Compound & Space group & Case & Functional & Remark & Result \\
\hline
Al segregated at the fcc Ir Σ5 (210)[001] symmetric tilt GB & - & substituting for Ir, 3.03 solute atoms per nm² & PBEsol + SOC + Landauer transport & the same calculation in r2SCAN missed its lab check on pure metals' clean boundaries; may not be converged & solute-induced increase in specific grain boundary resistance 0.292 fΩ m²; RA product 0.788 fΩ m²; mean electron reflection probability 60.7 %; specific Landauer conductance (per unit area) 0.7698 ×10¹⁵ S/m² \\
monoclinic HfO2 & P21/c & Na on Hf's site, net spin 1 μB at charge -2 and 0 μB at charge -3 & HSE06 & one charge is never the lowest (negative U); the host also self-traps holes; such energies were too low in their lab check & vertical optical transition energy for hole ionization at q = -2 3.06 eV \\
Sn replacing In, plus added H, near the interface of an amorphous Al₂O₃ layer on amorphous In₃GaZn₂O₈ & - & 0.0 Å into the amorphous Al2O3 from interface 1 & r2SCAN & one site in one model; one charge is only metastable; the glass itself may hold the carrier; the same calculation in HSE06 missed its lab check & +2/0 CTL referenced to the VBM of amorphous In₃GaZn₂O₈ 2.01 eV; +1/0 CTL referenced to the VBM of amorphous In₃GaZn₂O₈ 1.44 eV \\
orthorhombic intermetallic Sr₃Al₂Sn₂ & Immm & r2SCAN structure, axes a < b < c & PBEsol & - & Sharvin conductance per unit area through the (111) plane 0.212 ×10¹⁵ S/m² \\
amorphous In-Ga-Zn-O (In:Ga:Zn = 2:2:1) & - & O atom (bonded to 1 In, 1 Ga and 1 Zn; 3.35 Å from the defect) at interstitial H (charge +1; as a hydroxyl; nearest metals Ga at 2.3 Å, Ga at 2.5 Å, Ga at 2.6 Å, In at 2.7 Å and In at 3.5 Å) & r2SCAN & such values missed their lab check; a learned potential made the glass; includes a lasting rearrangement of the glass & C_Q(¹⁷O) 4.92 MHz; quadrupolar asymmetry 0.81 \\
organosilicate glass (SiCOH) with two methyl groups to three Si (modelled as Si27C18O45H54) & - & reaction Si-O + HBr → Si-Br + H-O of one molecule with one Si-O bond, at one 1.61 Å bond picked as typical, with the attacked Si bonded to 4 O, and the leaving O to 2 Si at an angle of 145° to the bond, in the product & r²SCAN+rVV10 & the glass is a bond-switching model & distance of the departing oxygen atom from the attacked silicon atom 3.61 Å; d(Si–Br) between the attacked atom and the Br from the molecule 2.19 Å; Br(molecule)–H(transferred) distance 2.92 Å; separation between the departing oxygen and the hydrogen being transferred 0.97 Å \\
Si on Hf's site in a stack of amorphous HfO2 between Ti3AlC(001) electrodes & - & 3.2 Å from the electrode's outer plane at interface 1, in the amorphous HfO2, at a site bonded to 1 Al + 5 O, 7.2×10¹³ per cm² & LAK & one site in one model; another form of the defect shifts it differently; only its sign was checked against measurements & ΔΦe, positive for increasing effective work function -0.25 eV \\
gas-phase ion-pair dissociation e⁻ + CrO₂H₂ → Cr(O)H₂⁺ (rearranged) + O⁻ + e⁻ & - & - & B2GP-PLYP-D3(BJ)//ωB97X-D3(BJ) & not checked against measurements; the double hybrid and the other functionals disagree; spin-contaminated & 0 K thermochemical threshold energy 13.50 eV \\
the gas-phase reaction Hf(vinyl)(NMe2)3 → HfH(NMe2)3 + C2H2 & - & - & CCSD(T)//PBE0-D3(BJ) & not checked against measurements & ΔH(298 K) of reaction 176.0 kJ mol⁻¹ \\
amorphous InGaZnO4 (cooled at 270 K/ps) & - & O atom (bonded to 1 In, 1 Ga and 2 Zn; 3.36 Å from the defect) at an O vacancy (charge +2; the missing O was bonded to 2 In and 1 Zn; nearest metals Zn at 2.0 Å, In at 2.5 Å, In at 2.6 Å, Zn at 2.8 Å and Zn at 3.0 Å) & HSE06 on r²SCAN geometries & such values missed their lab check; a learned potential made the glass; includes a lasting rearrangement of the glass & C_Q(¹⁷O) 5.06 MHz \\
clean Cu(111) & - & MoO2Cl2 adsorbed on a full inhibitor layer of pyridine (bound by pyridine → C5H4N* + ½ H2; 4.7 per nm²), 1.48 nm² cell & r²SCAN+rVV10 & the adsorbed precursor is ionized, so this holds only at about one per cell & nearest-neighbour distance from the molecule's Mo to inhibitor H 2.90 Å; Δz of the precursor's Mo from the undisturbed layer's top heavy atom, positive above it 2.3 Å; net QTAIM (Bader) charge of the adsorbed species -0.72 e \\
reaction Rh(C2H4)2(Cp)* → Rh(cyclo[CCHCHCHCH])(C2H4)2* + H* on Rh(111) precovered with 1.3 (Cp) per nm² & - & 1.57 nm² cell & harmonic transition-state theory on r²SCAN+rVV10//rev-vdW-DF2 & the same calculation in rev-vdW-DF2 missed its lab check on clean surfaces' barriers; any barrier to entering the layer is left out; the slab's lower magnetic state isn't used; may be too fast, as any rise to the separated fragments isn't counted & log10 of the reactive sticking coefficient at 300 °C, neglecting site blocking by the layer 0.0 \\
F-terminated α-Al₂O₃(0001) (15.3 F/nm²) & - & ligand transfer F* + CCl4 → Cl* + CFCl3, which hands Cl to a top Al atom (originally bonded to 3 O and 3 F), 1.37 nm² cell & HSE06-D3(BJ)//r²SCAN+rVV10 & r2SCAN+rVV10 missed its lab check on barriers; a lower path may exist; a surface atom is also pulled from its site; the product has a lower form & overall barrier including desorption (largest rise from any state to a later one) 2.99 eV \\
a-Ta₂O₅ (4.7 OH/nm²) & - & reaction O-H* + MoOF4 → O-MoOF3* + HF, 1.27 nm² cell, gas at 10 Pa & transition-state theory on HSE06-D3(BJ)//r²SCAN+rVV10 & r2SCAN+rVV10 missed its lab check on sticking probabilities; a lower path may exist; a proton moves first, over the path's highest saddle; one patch of a glass that a learned potential made; the slab has a lower form; with estimated vibrations & log10 of the reverse rate constant in s⁻¹ at 250 °C 6.7; log10 of the reaction probability per impingement at T = 250 °C 0.0 \\
the gas-phase reaction SiH4 + H2S → SiH3(SH) + H2 & - & - & PBE0-D3(BJ) & not checked against measurements & ΔH(298 K) of reaction -38.3 kJ mol⁻¹; ΔS of reaction at T = 298 K and p = 1 bar -7 J/(mol K) \\
zinc-blende GaAs & F-43m & interstitial H, charge 0, spin 1/2, about C3v symmetry, nucleus: As with 4 Ga at 2.43 to 2.45 Å, 4.58 Å from the atom with the most spin, mean of 3 alike & HSE06 & this charge is never the stable one; the isotropic part lacks core polarization; in a test radical the isotropic part was over 25% off the all-electron value & isotropic hyperfine coupling to arsenic-75 43.5 MHz; b(⁷⁵As) (anisotropic hf term, A∥ = a + 2b) 7.74 MHz \\
Mo(CO)6 adsorbed on Mo(111) & - & - & r²SCAN+rVV10//rev-vdW-DF2 & the same calculation in rev-vdW-DF2 missed its lab check & Ead (negative = bound) -5.00 eV; formation energy referenced to solid Mo and gas-phase CH₄, H₂O and H₂ 8.16 eV \\
interstitial H in amorphous In-Ga-Zn oxide (In:Ga:Zn = 3:1:1) & - & charge 0, with H bonded to Zn at 1.72 Å, In at 1.89 Å, and 2.49 Å from the nearest O & r2SCAN & a learned potential made the glass & QB(H) -0.28 e \\
polar orthorhombic (Pca21) ZrO2 with Ba on 9.38% of the cation sites and compensating vacancies on 4.69% of the O sites & - & stress-free, one quasi-random Zr29Ba3O61 cell, single domain, axis 1 the long one and 3 along the polarization as counted from fluorite & r2SCAN & not checked against measurements; the polar phase is strongly distorted & elastic stiffness constant C11 261 GPa; elastic stiffness constant C22 303 GPa; elastic stiffness constant C33 321 GPa; elastic stiffness constant C23 109 GPa; elastic stiffness constant C13 92 GPa; elastic stiffness constant C12 104 GPa \\
α-In₂Se₃-structured Ga₂S₃ single layer & - & at -1% biaxial strain, uniform polarization reversal at fixed lattice, starting with the fourfold metal below and sixfold above, s is the path length over all atoms & r²SCAN+rVV10 & not checked against measurements & electrostatic potential step ΔV at path length s = 2.3 Å (upper minus lower vacuum) 0.40 V; electrostatic potential step ΔV at path length s = 2.62 Å (upper minus lower vacuum) 0.78 V; electrostatic potential step ΔV at path length s = 2.94 Å (upper minus lower vacuum) 1.13 V; electrostatic potential step ΔV at path length s = 3.26 Å (upper minus lower vacuum) 1.41 V; electrostatic potential step ΔV at path length s = 3.58 Å (upper minus lower vacuum) 1.57 V; electrostatic potential step ΔV at path length s = 3.92 Å (upper minus lower vacuum) 1.63 V \\
wurtzite GaN & P6₃mc & germanium atom occupying a nitrogen lattice site, charge +2, spin 3/2, about C3v symmetry, nucleus: Ga with 3 N at 1.90 Å and 1 Ge at 2.41 Å, 2.41 Å from the atom with the most spin & r²SCAN on HSE06 geometries & - & ⁶⁹Ga quadrupole coupling constant 54.6 MHz; N↑ − N↓ in the atom's Voronoi cell 0.102 electrons \\
second transition state for Ga–As bond cleavage in GaCl₂(H₂O)-AsH₂ (GaAs cluster model) by HBr in aqueous solution & - & 3 further explicit waters, etchant at 1 mol/L, its parts already together, a path on which the metal first binds the new group; at this point: Ga-Br forms & ωB97M-V/SMD//B3LYP-D4 & - & Ga(central)–As(leaving) Wiberg index 0.69; IAO net charge q(Ga) of the central atom 0.73 e; IAO charge q(As) of the leaving atom 0.41 e; Wiberg index for the partially formed Ga-Br bond 0.51 \\
the reaction Ru(tmm)(CO)3* → Ru(CH2C(CH)CH2)(CO)3* + H* on Ru/Si-terminated CsCl-type RuSi(110) precovered with 2.4 tmm per nm² & - & 1.7 nm² cell, tmm: trimethylenemethane & harmonic transition-state theory on RPBE//rev-vdW-DF2 & may be too fast, as any rise to the separated fragments isn't counted; the reactant is unbound in this method, so this means little & lg(k_fwd/s⁻¹) at 200 °C -10.7; lg(k_fwd/s⁻¹) at 300 °C -6.7; lg(k_fwd/s⁻¹) at 400 °C -3.9 \\
hydroxyl-terminated wurtzite ZnO(0001) with bridging OH at a surface density of 5.6 nm⁻² & - & C atom (in C2H5O; bonded to 2 H, O and C) of reacted EtOH (split into C2H5O (on Zn) and H (on O)), coverage 0.92 per nm² & HSE06 ΔSCF on r²SCAN+rVV10 geometries & not checked against measurements; the slab has an unscreened polarization field; other products may be lower & core-level C 1s binding-energy shift (relative to C bonded to 2 H, O and C in gaseous EtOH) -2.89 eV \\
4H-SiC & P63mc & vacancy of Si next to interstitial H, 4H polytype, charge 0, spin 3/2, on the hexagonal site of Si, about C3v symmetry, nucleus: Si with 4 C at 1.84 to 1.89 Å, 1.84 Å from the atom with the most spin, mean of 6 alike & DD-PBE0 on HSE06 geometries & a state with opposed spins is lower; not HSE06's ground state; the isotropic part lacks core polarization & isotropic hyperfine constant a(²⁹Si) 9.92 MHz; A_dip(²⁹Si) (A∥ = A_iso + 2A_dip) 0.15 MHz \\
Al,Y-codoped polar orthorhombic (Pca2_1) ZrO₂ with Al on 3.12% and Y on 3.12% of the cation sites and compensating vacancies on 1.56% of the O sites & - & stress-free, one quasi-random Zr30AlYO63 cell, single domain, axis 1 the long one and 3 along the polarization as counted from fluorite & HSE06 & not checked against measurements & piezoelectric coefficient e33 -1.39 C/m2; piezoelectric coefficient e31 -2.00 C/m2; piezoelectric coefficient e32 -1.66 C/m2; piezoelectric coefficient e15 -0.29 C/m2; piezoelectric coefficient e24 0.70 C/m2 \\
sphalerite-type ZnO with Li and Ga occupying 8.33% and 8.33% of the cation sublattice, respectively & - & stress-free, one quasi-random Zn40Li4Ga4O48 cell & r2SCAN & not checked against measurements & lattice parameter a 4.534 Å \\
gaseous SiMe2(vinyl)⁺ & - & singlet, cation of: dimethyl(vinyl)silicon & ωB97X-D3(BJ) & - & Hirshfeld charge q(Si) 0.68 e; charge per CH3 ligand (Hirshfeld) 0.09 e; Hirshfeld partial charge on the CH=CH2 group 0.15 e \\
otherwise clean Si(001)-2×1, with its top two layers of Ge & - & reaction Cl* + H* → HCl(g) (recombinative desorption) at the two atoms of one dimer (Ge-Cl and Ge-H), 2.36 nm² cell & r²SCAN+rVV10 & not checked against measurements & net reaction energy to the desorbed, separated products 1.92 eV; ΔE_rxn (adsorbed products, before desorption) 1.59 eV; energy cost of desorbing the gaseous product from the surface 0.32 eV \\
gas-phase ion-pair formation e⁻ + AlMe2(OH) → AlMe(OH)⁺ + CH3⁻ + e⁻ & - & - & ωB97M-V//ωB97X-D3(BJ) & not checked against measurements & 0 K thermochemical threshold energy 10.02 eV \\
electron-induced heterolytic cleavage of gas-phase LuCl into the Lu cation and the Cl anion & - & - & CCSD(T)//ωB97X-D3(BJ) & not checked against measurements & 0 K thermochemical threshold energy 7.34 eV \\
cubic C & Fd3̄m & interstitial carbon adjacent to interstitial carbon, charge +1, spin 1/2, about C2h symmetry, nucleus: C with 4 C at 1.33 to 1.54 Å, 1.33 Å from the atom with the most spin, mean of 4 alike & PBEsol on HSE06 geometries & not a gapped ground state in this method & isotropic ¹³C hyperfine coupling constant -5.58 MHz; dipolar part of the ¹³C hyperfine interaction, (A∥ − A_iso)/2 -1.46 MHz; N↑ − N↓ in the atom's Voronoi cell 0.011 electrons \\